Simulation summary

Task: estimate the HSE06 ΔSCF on r2SCAN geometries result for the Clᵢ–Te_Si center in diamond cubic Si (charge +1, atom: Cl with 1 Si at 2.07 Å and 1 Te at 2.73 Å, part of the defect) (remark: such values missed their lab check, which had only other elements; one k-point can split like atoms by about 0.3 eV).
Answer: Cl 2p core-level shift with respect to the chlorine interstitial in the +1 charge state -1.22 eV

Task: estimate the r2SCAN on r2SCAN+rVV10 geometries result for a surface Rh atom (bonded to 9 Rh, and to Si of the adsorbate; 0.1 Å above the adsorbate-free surface's top heavy atom) beside reacted SiH3 (split into SiH (on Rh) and 2 × H (on Rh)) on adsorbate-free Rh(111) (coverage 1.01 per nm²) (remark: other products may be lower).
Answer: ground-state Bader charge of Rh -0.38 e and Bader charge of Rh with the core hole (hole charge included) -0.42 e